First-principles data

O3W in P21/c, Mg_i
functional: hybrid DFT (HSE06)
nearest-neighbor Mg-O distance (charge state +2): 2.15 Å
nearest-neighbor Mg-O distance (charge state +1): 2.11 Å

wurtzite BeO in P63mc, Mg_i
functional: DD-RSH-CAM
remark: this charge state isn't settled
nearest-neighbor Mg-O distance (charge state -4): 1.88 Å

monoclinic ZrO2 in P21/c, interstitial Mg
functional: DFT (r2SCAN)
remark: this charge state isn't settled
nearest-neighbor Mg-O distance (charge state 0): 1.89 Å

HfO2 in Pca21, Mg_i
functional: hybrid DFT (HSE06)
nearest-neighbor Mg-O distance (charge state +2): 1.88 Å
nearest-neighbor Mg-O distance (charge state 0): 1.91 Å

cubic Dy2O3, Mg_Dy, on the 8a site with 6 O neighbours at a mean 2.28 Å
functional: DD-RSH-CAM
nearest-neighbor Mg-O distance (charge state -1): 2.20 Å
Δr(Mg) from the lattice site, q = -1: 0.02 Å

cubic O3SrTi in Pm-3m, Mg_i
functional: hybrid DFT (HSE06)
nearest-neighbor Mg-O distance (charge state +2): 1.91 Å

HfO4Zr in Cmmm, Mg_Zr
functional: hybrid DFT (HSE06)
remark: this charge state isn't settled
nearest-neighbor Mg-O distance (charge state +2): 1.86 Å
Δr(Mg) from the lattice site, q = +2: 0.51 Å
nearest-neighbor Mg-O distance (charge state +1): 1.92 Å
Δr(Mg) from the lattice site, q = +1: 0.40 Å
nearest-neighbor Mg-O distance (charge state -2): 2.12 Å
Δr(Mg) from the lattice site, q = -2: 0.01 Å

zircon-type HfO4Si, Mg_i
functional: DD-RSH-CAM
nearest-neighbor Mg-O distance (charge state +2): 1.88 Å
nearest-neighbor Mg-O distance (charge state 0): 1.85 Å

bixbyite In2O3 in Ia-3, interstitial Mg
functional: DFT (r2SCAN)
nearest-neighbor Mg-O distance (charge state +2): 2.09 Å